Ca2MgO3 (Pmn21) by DFT-r2SCAN => ρ_calc 3.22 g/cm3, energy above the lowest-energy combination of other phases 59 meV per atom, cohesive energy E_c 5.48 eV atom⁻¹
Mn2TiO6 (Pmn21, No. 31) by DFT-r2SCAN => ρ_calc 4.66 g/cm3, energy above the lowest-energy combination of other phases 39 meV per atom, cohesive energy E_c 5.54 eV atom⁻¹
Cu2MnSnO4 (C2/m, No. 12) by r2SCAN+U => ρ_calc 5.78 g/cm3
Sm2Nb2O7 (R3m, No. 160) by DFT-r2SCAN => ρ_calc 7.06 g/cm3
bismuth selenide (Fddd, No. 70) by r2SCAN+rVV10 => ρ_calc 7.08 g/cm3, energy above the lowest-energy combination of other phases 26 meV per atom, cohesive energy E_c 3.05 eV atom⁻¹ [experiment: Bi2Se3 (R-3m): density = 7.51 g/cm³ (298 K), cohesive energy = 2.62 eV per atom (heats of formation)]
Hf4PtSi5 (P21/m) by DFT-r2SCAN => ρ_calc 10.53 g/cm3, energy above the lowest-energy combination of other phases 60 meV per atom, cohesive energy E_c 6.25 eV atom⁻¹, density of states at the Fermi level 0.20 per eV per atom
ZrPd3 (Pm-3m) by DFT-r2SCAN => ρ_calc 10.66 g/cm3, cohesive energy E_c 5.32 eV atom⁻¹, density of states at the Fermi level 0.247 per eV per atom
zirconium nitride (P63/mmc, No. 194) by DFT-r2SCAN => ρ_calc 7.25 g/cm3, energy above the lowest-energy combination of other phases 59 meV per atom, cohesive energy E_c 7.13 eV atom⁻¹, density of states at the Fermi level 0.25 per eV per atom [experiment: ZrN (B1, Fm-3m): density = 7.3 g/cm³ (X-ray); ZrN (NaCl type, Fm-3m): cohesive energy = 7.25 eV per atom]